First-principles data

## NbHf2O6Br (Ama2, #40)
r2SCAN+rVV10 results
ΔHf: -3.19 eV per atom

## NaMnTiTe4 (Pm)
r2SCAN meta-GGA results
remark: the magnetic order is undecided
max. atomic moment: 4.06 μB
magnetic polarization J: 0.22 T
magnitude of the spin polarisation of the Fermi-level density of states: 76 %
energy change from FM to the most stable non-FM ordering: 4 meV per magnetic atom